{"compound": "SiH3SiH2 on PF3-covered, Si-terminated CoSi2(111) (PF3 coverage 1.8 nm⁻²)", "system": "1.12 nm² cell", "method": "rev-vdW-DF2", "remark": "an adsorbed state may be short-lived", "nearest surface Co distance from adsorbate Si [Å]": 2.27, "shortest Si(adsorbate)–Si(surface) bond length [Å]": 2.50, "nearest surface Si distance from adsorbate H [Å]": 1.75, "maximum Si-H bond length within the adsorbate [Å]": 1.66, "r(Si–Si) within the adsorbate [Å]": 2.36}
{"compound": "SiH3SiH2 adsorbed on Co/Si-terminated CoSi(100) precovered with 1.9 (Cp) per nm²", "system": "1.56 nm² cell", "method": "rev-vdW-DF2", "nearest surface Co distance from adsorbate Si [Å]": 2.28, "shortest Si(adsorbate)–Si(surface) bond length [Å]": 2.78, "nearest surface Co distance from adsorbate H [Å]": 1.54, "maximum Si-H bond length within the adsorbate [Å]": 1.81, "r(Si–Si) within the adsorbate [Å]": 2.42}